First-principles data

- MgAu2O4 (C2/c): r2SCAN meta-GGA energy of formation -0.97 eV/atom
- orthorhombic intermetallic Li$_5$Pb$_6$ (Immm): GGA-PBE net moment 0.00 μB/atom
- tetragonal potassium platinum iodide (K$_2$PtI$_4$) (P4/mmm): r2SCAN meta-GGA calculated band gap 1.42 eV
- hexagonal intermetallic CaNi$_3$Zn$_2$ (P6/mmm): r2SCAN meta-GGA volume 14.6 Å³/atom
- monoclinic MgC$_2$O$_4$ (P2$_1$/c): r²SCAN+rVV10 (remark: without LO-TO splitting) top optical phonon 1653 cm-1
- monoclinic ordered Na$_{0.5}$Li$_{1.5}$SO$_4$ (P2$_1$): r2SCAN meta-GGA (remark: without LO-TO splitting) top optical phonon 1195 cm-1
- CaCdGe (P-62m): r2SCAN meta-GGA energy of formation -0.58 eV/atom
- rhombohedral potassium lanthanum sulfide (KLaS$_2$) (R-3m): r2SCAN meta-GGA density 3.45 g/cm³, energy above competing phases -127 meV/atom, cohesive energy 4.87 eV/atom
- tetragonal cesium manganese tin chloride (Cs$_2$MnSnCl$_6$) (P4/mbm): r²SCAN+rVV10 electron mass in the lightest direction 0.41 mₑ, electron mass in the heaviest direction 1.09 mₑ, density-of-states mass of the electrons 0.75 mₑ, electrons' distance to the next band at their edge 0.32 eV, electrons' least distance to the next band, among the states near their edge 0.19 eV, distance from the electrons' edge to the other spin's 0.00 eV
- Ti2GaN (P63/mmc): r²SCAN, for the best-conducting or the mean polarisation (remark: above a zero of ε1 at 0.63 eV that is too damped to count) energy of the lowest plasmon for the best-conducting or the mean polarisation 15.84 eV
- Li2SnO2 (P21/m): derived from perturbation theory for the dielectric response (r²SCAN) birefringence within the layers 0.326
- orthorhombic K$_{16}$O$_9$ (Immm): r²SCAN with independent particles and HSE06's gap, at long wavelengths long-wave birefringence by independent particles 0.022, long-wave refractive index by independent particles 1.68
- Cr3NiH4 (P4/mmm): r2SCAN meta-GGA density 5.82 g/cm³, energy above competing phases 40 meV/atom, cohesive energy 3.02 eV/atom, states at Fermi level 0.27 per eV per atom
- tetragonal Os$_2$O$_5$Cl$_2$ (I4/mmm): r2SCAN meta-GGA least plasma energy over polarisations 0.69 eV, share of sunlight that a flat surface absorbs 43 %, transmittance of daylight through a film 20 nm thick 35 %
- trigonal intermetallic Mg$_2$Pd$_3$CuBi$_3$ (P3m1): r²SCAN+rVV10 energy of formation -0.31 eV/atom
- tetragonal intermetallic LuZn$_2$Al$_2$ (I4/mmm): r2SCAN meta-GGA energy of formation -0.38 eV/atom
- tetragonal thallium mercury tin selenide (Tl$_2$HgSnSe$_4$) (I-42m): r²SCAN+rVV10 lowest optical vibration 25 cm⁻¹, highest vibration at Γ, with the longitudinal shift 248 cm⁻¹, frequency of Tl in step with its own copies 43 cm⁻¹
- Ca3Ni2N3 (I4/mmm): r2SCAN meta-GGA energy of formation -0.79 eV/atom
- CsRbTe (P4/nmm): HSE06 hybrid DFT calculated least direct gap 2.60 eV
- tetragonal sodium cadmium tin sulfide (Na$_2$CdSnS$_4$) (I-42m): r²SCAN, for one domain at 0 K size of the longitudinal piezoelectric coefficient d along c 0.0 pC/N
- NiAs-type TiSe: r²SCAN+rVV10 largest atomic moment 0.94 μB, magnetisation 0.00 T, size of the spin polarisation at Fermi level 0.0 %, lead of parallel spins over the best other order -38 meV per magnetic atom
- WMo2S6 (Cm): r²SCAN+D4 density 5.77 g/cm³, energy above competing phases -2 meV/atom
- monoclinic BiIBr$_2$ (C2/m): r²SCAN+D4 holes' least distance to the next band, among the states near their edge 0.13 eV, hole mass in the lightest direction 0.50 mₑ, holes' distance to the next band at their edge 0.18 eV, limited density-of-states mass of the electrons 1.01 mₑ
- hexagonal scandium nickel phosphide (Sc$_2$Ni$_{12}$P$_7$) (P-6): r2SCAN meta-GGA mean ε2 of the transitions between bands from 800 to 2500 nm 40.4, mean absorption of a small sphere in water from 700 to 1350 nm 6.1 μm² per μm³, mean absorption of a small sphere in water from 400 to 700 nm 16.8 μm² per μm³
- Sr2O(CO3) (Amm2): r2SCAN meta-GGA volume 15.1 Å³/atom
- LiTlBeCl6 (P1): r²SCAN+rVV10 energy of formation -1.41 eV/atom
- orthorhombic CaAg$_2$GeS$_4$ (I222): r2SCAN meta-GGA energy of formation -0.82 eV/atom
- tetragonal lithium copper aluminum antimonide (Li$_2$CuAlSb$_2$) (P-4m2): r²SCAN, on the structure from HSE06, of the electrons alone, at long wavelengths refractive index in r2SCAN 3.858, birefringence in r2SCAN 0.098
- K2Sr(SO4)2 (R-3m): r²SCAN, of the electrons alone, at long wavelengths refractive index 1.576, birefringence 0.022; vs measured: refractive index 1.569 (kalistrontite, at 589 nm)
- tetragonal intermetallic Hf$_2$CoCuSn$_2$ (P-42c): r2SCAN meta-GGA net moment 0.00 μB/atom
- orthorhombic Rb$_2$IO$_6$N (Pmn2$_1$): r²SCAN+rVV10 net moment 0.00 μB/atom
- rhombohedral intermetallic Mg$_2$Pd$_2$Sn (R-3m), wavelength: 633, thickness: 10: GGA-PBEsol yellowness b* -3, chroma C* 5, share of sunlight that a flat surface absorbs 39 %, transmittance of daylight through a film 10 nm thick 35 %, width of the hyperbolic range of photon energy 0.00 eV, contrast of the reflectance between polarisations at 633 nm 5 points